Simulation summary

rev-vdW-DF2 run on the reaction CH3NHCH* → CH3NHC* + H* on Co(0001) (remark: not checked against measurements) finished: ΔE of reaction with adsorbates at infinite separation = -0.59 eV
rev-vdW-DF2 run on reaction Ru(Me-amd)2* → Ru(Me-amd)* + Me-amd* on Ru(0001), Me-amd: N,N'-dimethylacetamidinate (remark: this method puts whole depositions too far uphill) finished: ΔE of reaction with adsorbates at infinite separation = 0.14 eV
r2SCAN+rVV10//rev-vdW-DF2 run on SiClF₂* dissociation to SiClF* + F* over the hexagonal MoSi₂(101̄1) surface with Si termination (remark: not checked against measurements) finished: ΔE of reaction with adsorbates at infinite separation = -0.16 eV
RPBE//rev-vdW-DF2 run on the reaction cyclo[CCCHCHCH]* → CCHCHCHC* on Sc/Si-terminated ScSi(010) (axes c < a < b) (remark: not checked against measurements) finished: ΔE of reaction with adsorbates at infinite separation = 0.57 eV